Simulation summary

BH$_{2}$/Ir(211) adsorption system; rev-vdW-DF2 (remark: some starts fell apart, so it may be short-lived); nearest-neighbour B_ads–Ir_surf distance 2.05 Å; nearest-neighbour H_ads–Ir_surf distance 1.79 Å; intramolecular B–H bond length of the adsorbed species 1.37 Å